Calculated properties

a-SiO₂ slab with 4.1 surface OH per nm², MoCl5 adsorbed on a full inhibitor layer of bis(dimethylamino)dimethylsilane (bound by SiMe2(NMe2)2 + H* → SiC4H12N* + C2H7N; 2.1 per nm²), lateral cell area 1.45 nm², under 10 Pa of gas by transition-state theory on rev-vdW-DF2//r²SCAN+rVV10 (remark: not checked against measurements; one patch of a glass that a learned potential made; the slab has a lower form; with estimated vibrations) -> base-10 logarithm of the equilibrium fractional coverage of the intact adsorbate at 400 °C, without reactions -8.0